Computed values

Crystal  Symmetry  Case  Functional  Result
In$_2$Al$_2$N$_3$P  #8  uniaxial [001] strain of +0.5%  HSE  calculated minimum vertical band gap 0.548 eV; ΔE vs. the undeformed cell 0.206 meV per atom; σ$_{uniaxial}$ (tensile > 0) 0.884 GPa
ScGaN$_2$  #166  -  HSE  calculated minimum vertical band gap 4.152 eV